r2SCAN+rVV10 predicts that a gain peak (mostly the O-H stretch of hydrogen-bonded OH bonded to Si) in the infrared difference spectrum (after less before, reacting groups only, field normal to the surface, 20 cm-1 line width) of the step O-MoOCl3* + H2O → O-MoOCl2(OH)* + HCl (earlier: MoOCl4 binds at O-H and loses Cl as HCl) on α-cristobalite SiO2(101) surface with 4.9 single silanol groups per nm² (1.6 nm² per periodic cell) (remark: such values missed their lab check in r2SCAN+rVV10; the product may have lower forms) has a harmonic frequency ω of 3509 1/cm.